1. SrPt₂Cu₃ (P6/mmm, hexagonal): r2SCAN net magnetic moment 0.0 μB/atom
2. Tb₂RhSn₂ (C2/m, monoclinic): PBE (remark: 4f moments left out) net magnetic moment 0.0 μB/atom
3. LiPtIn₄ (I422, tetragonal): PBE net magnetic moment 0.0 μB/atom
4. LuInS₂ (R3̄m, rhombohedral): r2SCAN net magnetic moment 0.0 μB/atom
5. chromium(III) arsenate (P4̄2₁m, tetragonal): r2SCAN+U net magnetic moment 0.0 μB/atom
6. Zr3N4 (P4/mmm): r2SCAN net magnetic moment 0.0 μB/atom
7. SrMg₂CrN₄ (I4̄2m, tetragonal): r2SCAN net magnetic moment 0.0 μB/atom
8. tungsten triiodide (P6₃/mcm, hexagonal): r2SCAN+U+rVV10 net magnetic moment 0.0 μB/atom
9. manganese trifluoride (Fmmm, orthorhombic): r2SCAN+U net magnetic moment 0.0 μB/atom
10. Ge₉As₂Te₉ (Cm, monoclinic): r2SCAN+rVV10 net magnetic moment 0.0 μB/atom
11. K₂Mn₄As₃F (I4̄m2, tetragonal): r2SCAN+rVV10 net magnetic moment 0.0 μB/atom
12. Sr₂CaAs₂ (Cmc2₁, orthorhombic): r2SCAN net magnetic moment 0.0 μB/atom
13. NbTcB (Cmcm): r2SCAN net magnetic moment 0.0 μB/atom
14. NiMn₂OsO₆ (P2₁/c, monoclinic): r2SCAN+U net magnetic moment 1.0 μB/atom
15. Si₅O₇(BO₃)₂ (P6̄, hexagonal): r2SCAN net magnetic moment 0.0 μB/atom
16. K₃Cd₂Bi₃ (Cmcm, orthorhombic): r2SCAN+rVV10 net magnetic moment 0.0 μB/atom
17. AgInF₄ (I4₁/a, tetragonal): r2SCAN net magnetic moment 0.0 μB/atom
18. TcO(SeO₃) (P2₁/m, monoclinic): r2SCAN+rVV10 net magnetic moment 0.0 μB/atom
19. inverse spinel nickel manganite (Imma, orthorhombic): PBE net magnetic moment 0.0 μB/atom; vs experiment: NiMn2O4 (phase not stated): saturation moment per atom = 0.25 μB (4.2 K, cation distribution parameter y = 0.93)
20. Sc₄Ir₇Sn₆ (Im3̄m, cubic): PBE net magnetic moment 0.0 μB/atom
21. EuS₂O₃ (C2/m, monoclinic): r2SCAN+rVV10 (remark: the magnetic order is undecided) net magnetic moment 1.2 μB/atom
22. UZn₃P₃ (P6₃/mmc, hexagonal): PBE net magnetic moment 0.4 μB/atom
23. manganese diboride (Pbam, orthorhombic): r2SCAN net magnetic moment 0.0 μB/atom; vs experiment: MnB2 (AlB2 type, P6/mmm): saturation moment per atom = 0.0833 μB (bulk magnetic measurements)
24. NiThSe (P63/mmc): r2SCAN net magnetic moment 0.0 μB/atom
25. SrAlPbH (P4/nmm, tetragonal): r2SCANh net magnetic moment 0.0 μB/atom
26. Cs₂PoBr₆ (Fm3̄m, cubic): r2SCANh net magnetic moment 0.0 μB/atom
27. RbCrCl3 (C2/c): r2SCAN+rVV10 net magnetic moment 0.0 μB/atom
28. CaAlO(BO₃) (P6̄, hexagonal): r2SCAN net magnetic moment 0.0 μB/atom
29. V₈AlSn (R3̄m, rhombohedral): PBE net magnetic moment 0.0 μB/atom
30. Lu₇Ir₂Te₂ (Imm2, orthorhombic): PBE net magnetic moment 0.0 μB/atom
31. CrAsS4 (P2/m): PBE net magnetic moment 0.3 μB/atom
32. ScNbS₂ (P2₁/m, monoclinic): r2SCAN net magnetic moment 0.0 μB/atom